C2H6N10S2 (space group P-1) | rVV10 | bulk modulus: 24 GPa
Mg2GeSn3O6 (space group Cm) | HSE06 | calculated E$_{g}$^dir: 2.472 eV | harmonic mean of the directional hole effective masses: 1.308 m_e
cubic In3 Pu1 (space group Pm$\bar{3}$m) | PBEsol | net spin moment: 0.00 μ_B/atom
Ni7Co (space group R-3m) | AM05 | density of electronic states g(E) within roughly 0.2 eV on either side of the Fermi level: 1.603 states/eV per atom | near-E$_{F}$ spin polarization: -69.52 % | maximum site-projected spin moment: 1.840 μ_B
tetragonal Ge2 Np1 Rh2 (space group I4/mmm), +3% uniaxial strain parallel to [001] | BEEF-vdW (remark: doubtful: the cell isn't fully relaxed) | average volume per atom: 18.5 Å3/atom
BaB6 (space group Pm-3m) | optB88-vdW | bulk modulus: 144 GPa
orthorhombic Al1 As3 Ga4 P2 (space group Imm2), biaxially strained by +2.4% in the (010) plane | HSE12s | strong-absorption onset (α = 10 μm⁻¹): 2.776 eV | R(589 nm): 30.01 % | 589 nm refractive index: 3.423 | extinction coefficient k at 589 nm: 0.022 | 193 nm refractive index: 1.847 | extinction coefficient k at 193 nm: 2.840
CoRh6Au (space group P4/mmm) | PBEsol (remark: not the ground state) | bulk modulus: 261 GPa